With r2SCAN+SOC, we obtain for Pd_Au (10-fold site) in SnCu₂Au₂ (No. 107) (site fraction 1/10) a DOS within ~0.4 eV of E_F of 0.310 states/eV per atom.
With MS-PBEl, we obtain for Hf_Sr (site 1 of 2) in Sr₃SbO₆ (No. 148) (site fraction 1/12) a DOS within ~0.4 eV of E_F of 0.588 states/eV per atom.
With DFT-LDA, we obtain for Mg_Mo (6-fold site) in Mo₃B₂ (No. 127) (16.7% Mg doping) a DOS within ~0.4 eV of E_F of 0.345 states/eV per atom.
With DFT (PBEsol), we obtain for La_Y in Al₂Cu₃Y (No. 65) (site fraction 1/6) a DOS within ~0.4 eV of E_F of 0.408 states/eV per atom.